First-principles data

## Mn substituting for W at the coincidence interface of tetragonal WSi2(110) with Si-terminated 3C-SiC(111), most stable site, one solute atom per 0.71 nm², matched at 4:9 surface cells, rotated by 0.2°, SiC strained by -1.7% and -2.5%
r²SCAN results
remark: an idealized interface, with no sites tried inside the SiC
solute-to-nearest-Si distance for the Mn solute: 2.38 Å
solute-to-nearest-W distance for the Mn solute: 3.07 Å
net Bader charge of the Mn solute: -0.03 e
Hirshfeld-projected local moment on the Mn impurity atom: 0.00 μ_B
V$_{Vor}$(Mn solute): 12.5 Å3